{"formula": "ordered Hg₀.₅Cd₀.₅Br₂", "sg": "P-4m2", "xc": "r2SCAN+rVV10 shifted to the HSE06 gap", "refractive index at long wavelengths": 2.00, "electronic permittivity": 4.02, "refractive index at 589 nm": 2.10, "birefringence at long wavelengths": 0.029, "birefringence at 589 nm": 0.024, "Abbe number": 12}
{"formula": "MgCa₃Br₂Cl₆", "sg": "C2/m", "xc": "r2SCAN+rVV10 shifted to the HSE06 gap", "refractive index at long wavelengths": 1.71, "electronic permittivity": 2.93, "refractive index at 589 nm": 1.73, "birefringence at long wavelengths": 0.030, "birefringence at 589 nm": 0.033, "Abbe number": 43}
{"formula": "NpAgTlSe₃", "sg": "Cmcm", "xc": "r2SCAN+rVV10 shifted to the HSE06 gap", "refractive index at long wavelengths": 2.96, "electronic permittivity": 8.78, "refractive index at 589 nm": 3.38, "birefringence at long wavelengths": 0.157, "birefringence at 589 nm": 0.323, "onset of direct absorption at 1 per μm [eV]": 1.72}
{"formula": "Mo₃Zn₂O₈", "sg": "P6₃mc", "xc": "r2SCAN+U shifted to the HSE06 gap", "refractive index at long wavelengths": 2.61, "electronic permittivity": 6.81, "refractive index at 589 nm": 2.80, "birefringence at long wavelengths": 0.506, "birefringence at 589 nm": 0.660, "Abbe number": 9.2}
{"formula": "C₂₄H₃₀N₄O₆P₂", "sg": "P-1", "xc": "r2SCAN+rVV10 shifted to the HSE06 gap", "refractive index at long wavelengths": 1.79, "electronic permittivity": 3.21, "refractive index at 589 nm": 1.85, "birefringence at long wavelengths": 0.272, "birefringence at 589 nm": 0.333, "Abbe number": 18}
{"formula": "TaCsSBr₄", "sg": "C2", "xc": "r2SCAN+rVV10 shifted to the HSE06 gap", "refractive index at long wavelengths": 2.08, "electronic permittivity": 4.32, "refractive index at 589 nm": 2.18, "birefringence at long wavelengths": 0.099, "birefringence at 589 nm": 0.119, "Abbe number": 13}
{"formula": "BaCo(SeO3)2", "sg": "C2/c", "xc": "r2SCAN+U shifted to the HSE06 gap", "refractive index at long wavelengths": 1.83, "electronic permittivity": 3.37, "refractive index at 589 nm": 1.87, "birefringence at long wavelengths": 0.128, "birefringence at 589 nm": 0.138, "Abbe number": 32}
{"formula": "4H-PbI₂", "sg": "P6₃mc", "xc": "r2SCAN shifted to the HSE06 gap + spin-orbit coupling", "refractive index at long wavelengths": 2.57, "electronic permittivity": 6.61, "refractive index at 589 nm": 2.99, "birefringence at long wavelengths": 0.085, "birefringence at 589 nm": 0.259, "onset of direct absorption at 1 per μm [eV]": 2.11, "experimental value": "PbI2 (2H, P-3m1): electronic permittivity 6.1 (in the basal plane); PbI2 (P-3m1): refractive index 2.7"}
{"formula": "InAu₂SbSe₄", "sg": "P1", "xc": "r2SCAN+rVV10 shifted to the HSE06 gap", "refractive index at long wavelengths": 3.05, "electronic permittivity": 9.31, "refractive index at 589 nm": 3.85, "birefringence at long wavelengths": 0.256, "birefringence at 589 nm": 0.507, "onset of direct absorption at 1 per μm [eV]": 1.84}
{"formula": "TaTiLaO₆", "sg": "C2", "xc": "r2SCAN shifted to the HSE06 gap", "refractive index at long wavelengths": 2.08, "electronic permittivity": 4.32, "refractive index at 589 nm": 2.13, "birefringence at long wavelengths": 0.110, "birefringence at 589 nm": 0.120, "Abbe number": 32}
{"formula": "Na3TiCl6", "sg": "P21/c", "xc": "r2SCAN+U shifted to the HSE06 gap", "refractive index at long wavelengths": 1.72, "electronic permittivity": 2.96, "refractive index at 589 nm": 1.76, "birefringence at long wavelengths": 0.017, "birefringence at 589 nm": 0.022, "Abbe number": 26}
{"formula": "YAlIrO6", "sg": "P-31c", "xc": "r2SCAN shifted to the HSE06 gap", "refractive index at long wavelengths": 2.48, "electronic permittivity": 6.14, "refractive index at 589 nm": 3.26, "birefringence at long wavelengths": 0.220, "birefringence at 589 nm": 0.686, "onset of direct absorption at 1 per μm [eV]": 2.05}
{"formula": "EuBr₂", "sg": "P4/n", "xc": "r2SCAN+rVV10 shifted to the HSE06 gap", "refractive index at long wavelengths": 1.88, "electronic permittivity": 3.54, "refractive index at 589 nm": 1.93, "birefringence at long wavelengths": 0.016, "birefringence at 589 nm": 0.017, "Abbe number": 26}
{"formula": "ZnAcGeH", "sg": "P3m1", "xc": "r2SCAN shifted to the HSE06 gap", "refractive index at long wavelengths": 4.02, "electronic permittivity": 16.2, "refractive index at 589 nm": 6.69, "birefringence at long wavelengths": 0.232, "birefringence at 589 nm": 0.342, "onset of direct absorption at 1 per μm [eV]": 1.64}
{"formula": "Ac₂PrCs₃O₆", "sg": "C2/m", "xc": "r2SCAN shifted to the HSE06 gap", "refractive index at long wavelengths": 1.90, "electronic permittivity": 3.60, "refractive index at 589 nm": 1.94, "birefringence at long wavelengths": 0.053, "birefringence at 589 nm": 0.057, "Abbe number": 34}
{"formula": "Pb₂RaS₃", "sg": "Immm", "xc": "r2SCAN shifted to the HSE06 gap + spin-orbit coupling", "refractive index at long wavelengths": 3.08, "electronic permittivity": 9.46, "refractive index at 589 nm": 3.80, "birefringence at long wavelengths": 0.196, "birefringence at 589 nm": 0.506, "onset of direct absorption at 1 per μm [eV]": 1.63}
{"formula": "C₁₀H₁₂CuN₂O₈S₂", "sg": "P2₁/c", "xc": "r2SCAN+rVV10 shifted to the HSE06 gap", "refractive index at long wavelengths": 1.67, "electronic permittivity": 2.78, "refractive index at 589 nm": 1.69, "birefringence at long wavelengths": 0.156, "birefringence at 589 nm": 0.167, "Abbe number": 47}
{"formula": "C₂₆H₂₀B₂Cl₂N₄O₄", "sg": "P-1", "xc": "r2SCAN+rVV10 shifted to the HSE06 gap", "refractive index at long wavelengths": 1.95, "electronic permittivity": 3.82, "refractive index at 589 nm": 2.17, "birefringence at long wavelengths": 0.719, "birefringence at 589 nm": 1.093, "onset of direct absorption at 1 per μm [eV]": 1.92}
{"formula": "Cd₃NaRbS₄", "sg": "Cm", "xc": "r2SCAN+rVV10 shifted to the HSE06 gap", "refractive index at long wavelengths": 2.15, "electronic permittivity": 4.60, "refractive index at 589 nm": 2.28, "birefringence at long wavelengths": 0.100, "birefringence at 589 nm": 0.129, "onset of direct absorption at 1 per μm [eV]": 2.57}
{"formula": "LuNaS₂", "sg": "R-3m", "xc": "r2SCAN shifted to the HSE06 gap", "refractive index at long wavelengths": 2.22, "electronic permittivity": 4.92, "refractive index at 589 nm": 2.31, "birefringence at long wavelengths": 0.111, "birefringence at 589 nm": 0.136, "Abbe number": 18}
{"formula": "BeLiKH₄", "sg": "P2₁/m", "xc": "r2SCAN shifted to the HSE06 gap", "refractive index at long wavelengths": 1.67, "electronic permittivity": 2.79, "refractive index at 589 nm": 1.70, "birefringence at long wavelengths": 0.022, "birefringence at 589 nm": 0.025, "Abbe number": 32}
{"formula": "Mn₃MgCuO₈", "sg": "C2/m", "xc": "r2SCAN+U shifted to the HSE06 gap", "refractive index at long wavelengths": 2.18, "electronic permittivity": 4.74, "refractive index at 589 nm": 2.26, "birefringence at long wavelengths": 0.199, "birefringence at 589 nm": 0.216, "Abbe number": 19}
{"formula": "GaFeZnO₄", "sg": "Imma", "xc": "r2SCAN+U shifted to the HSE06 gap", "refractive index at long wavelengths": 2.02, "electronic permittivity": 4.09, "refractive index at 589 nm": 2.08, "birefringence at long wavelengths": 0.032, "birefringence at 589 nm": 0.040, "Abbe number": 23}
{"formula": "double perovskite Ca2FeOsO6", "sg": "P21/c", "xc": "r2SCAN+U shifted to the HSE06 gap", "refractive index at long wavelengths": 2.38, "electronic permittivity": 5.67, "refractive index at 589 nm": 2.61, "birefringence at long wavelengths": 0.033, "birefringence at 589 nm": 0.050, "onset of direct absorption at 1 per μm [eV]": 2.57}